| crystal | symmetry | system | method | remark | defect formation enthalpy ΔHf [eV] |
|---|---|---|---|---|---|
| rhombohedral MgZnAl₄O₈ | R3m, No. 160 | neutral Zn vacancy defect (Vac_{Zn}), 56-atom supercell, referenced to the pure elements | r²SCAN | - | 5.60 |
| orthorhombic CdHg₄SSe₄ | Imm2, No. 44 | neutral S interstitial (Sᵢ), 30-atom supercell, referenced to the pure elements | DFT-LDA | doubtful: it includes the strain energy of another functional's geometry | 0.96 |
| Co3NiSi2 | Pmn21 | neutral Ni-on-Si antisite (next to 8 Co and 2 Ni), 24-atom cell, from the pure elements | GGA-PBEsol | - | 2.44 |
| rhombohedral Fe₃Co₂Ga₃ | R3m, No. 160 | neutral Co-on-Fe antisite (Co_{Fe}) (next to 6 Co, 1 Fe and 7 Ga), 48-atom supercell, referenced to the pure elements | GGA-PBEsol | - | -0.41 |
| trigonal MnS₂O₆F₂ | P-3, No. 147 | neutral Cu at an interstitial site (Cuᵢ), 33-atom supercell, referenced to the pure elements | optB88-vdW | doubtful: it includes the strain energy of another functional's geometry | 1.67 |
| hexagonal CaMg₆Y | P-6m2, No. 187 | neutral Y-on-Mg antisite (Y_{Mg}) (site 1 of 2), 48-atom supercell, referenced to the pure elements | GGA-PBEsol | - | 0.36 |
| SrLaAgS2Te | Cmcm | neutral S-on-Ag antisite, 36-atom cell, from the pure elements | r²SCAN | - | 1.60 |
| triclinic Mg₃ZnGa₄ | P-1, No. 2 | neutral Zn-on-Ga antisite (Zn_{Ga}), 32-atom supercell, referenced to the pure elements | PET-MAD-S 1.6 (machine-learned potential) | - | -0.09 |
| orthorhombic Ni₃AgCu₄ | Pmm2, No. 25 | neutral Ni vacancy defect (Vac_{Ni}) (next to 6 Cu and 6 Ni), 32-atom supercell, referenced to the pure elements | r²SCAN | - | 1.51 |
| monoclinic Ga₂AlN₃ | Pm, No. 6 | neutral N vacancy defect (Vac_{N}) (site 6 of 6), 24-atom supercell, referenced to the pure elements | r²SCAN | - | 3.89 |
| ZrNiSi | Pnma | neutral Si vacancy, 24-atom cell, from the pure elements | HSE | doubtful: it includes the strain energy of another functional's geometry | 3.94 |
| orthorhombic FrNa₂P | Pmmn, No. 59 | neutral Fr vacancy defect (Vac_{Fr}), 32-atom supercell, referenced to the pure elements | r2SCAN+D4 | - | 1.66 |
| Au2Zn2In | P4/mbm | neutral Au-on-In antisite, 30-atom cell, from the pure elements | r2SCAN+D3(BJ) | doubtful: it includes the strain energy of another functional's geometry | -0.05 |
| cubic TiNbMo₂ | Fm-3m, No. 225 | neutral Ti vacancy defect (Vac_{Ti}), 32-atom supercell, referenced to the pure elements | r²SCAN | - | 3.56 |
| monoclinic InGa₅AsSb₅ | P2, No. 3 | neutral Ga vacancy defect (Vac_{Ga}) (site 2 of 3), 24-atom supercell, referenced to the pure elements | GGA-PBEsol | doubtful: the k-mesh, or the interpolation on it, may be too coarse | 1.83 |
| tetragonal Hf₂Ti₂CN₃ | P4/mmm, No. 123 | neutral N vacancy defect (Vac_{N}) (next to 4 Hf and 2 Ti), 32-atom supercell, referenced to the pure elements | PET-MAD-S 1.6 (machine-learned potential) | - | 3.48 |
| Li2InAlSe4 | I-42m | neutral Al-on-In antisite, 40-atom cell, from the pure elements | GGA-PBEsol | - | -0.74 |
| tetragonal Ca₆AuAg | I4/mmm, No. 139 | neutral Ar at an interstitial site (Arᵢ), 32-atom supercell, referenced to the pure elements | r2SCAN+SOC | doubtful: it includes the strain energy of another functional's geometry | 2.44 |
| tetragonal Ag₁₂CuIn₃ | P4/mmm, No. 123 | neutral Ag vacancy defect (Vac_{Ag}) (site 4 of 5), 32-atom supercell, referenced to the pure elements | DFT-LDA | doubtful: it includes the strain energy of another functional's geometry | 1.25 |
| monoclinic Nb₂W₅Mo₅ | C2/m, No. 12 | neutral Nb vacancy defect (Vac_{Nb}), 36-atom supercell, referenced to the pure elements | MS-PBEl | doubtful: it includes the strain energy of another functional's geometry | 4.15 |
| monoclinic BaYMnS4 | P2_1/m | neutral Y antisite on the Mn site, vs. pure elements, 28 atoms/cell | r2SCAN+rVV10 | doubtful: it includes the strain energy of another functional's geometry | -2.10 |
| monoclinic Ga₄P₂AsSb | Pm, No. 6 | neutral Ga-on-As antisite (Ga_{As}), 32-atom supercell, referenced to the pure elements | mBEEF | doubtful: it includes the strain energy of another functional's geometry | 1.79 |
| Sr3Pd3Si | P-1 | neutral Pd vacancy (next to 3 Si), 28-atom cell, from the pure elements | GGA-PBEsol | - | 2.06 |
| tetragonal V₃Sn | P4/mmm, No. 123 | neutral vanadium-on-Sn antisite, 32-atom simulation cell, V-rich chemical potentials | OFR2 | doubtful: it includes the strain energy of another functional's geometry | 0.37 |
| WMoSSe3 | P21/m | neutral W vacancy, 24-atom cell, from the pure elements | r2SCAN+D3(BJ) | - | 5.03 |
| monoclinic TiCu₆Al₆ | C2/m, No. 12 | neutral Cu-on-Al antisite (Cu_{Al}) (site 1 of 3), 26-atom supercell, referenced to the pure elements | MACE-MPA-0 (machine-learned potential) | - | 0.50 |
| monoclinic La₂AgGa₂ | C2/m, No. 12 | neutral B at an interstitial site (Bᵢ), 30-atom supercell, referenced to the pure elements | HSE | doubtful: it includes the strain energy of another functional's geometry | 1.29 |
| gunningite (H₂ZnSO₅) | - | neutral Zn vacancy defect (Vac_{Zn}), 36-atom supercell, referenced to the pure elements | mBEEF | doubtful: it includes the strain energy of another functional's geometry | 7.22 |
| In4GaN5 | Imm2 | neutral N vacancy (next to 4 In), 30-atom cell, from the pure elements | SevenNet-l3i5 (machine-learned potential) | - | 1.78 |
| Au4Cu | C2/m | neutral H interstitial, 30-atom cell, Au-rich | r2SCAN+SOC | - | 0.82 |
| cubic FeSeS | P2₁3, No. 198 | neutral H at an interstitial site (Hᵢ), 24-atom supercell, referenced to the pure elements | r²SCAN | - | 1.67 |
| monoclinic Sc₂Ag₂SnS₆ | C2/m, No. 12 | neutral S-on-Ag antisite (S_{Ag}), 33-atom supercell, referenced to the pure elements | HSE | doubtful: it includes the strain energy of another functional's geometry | 2.16 |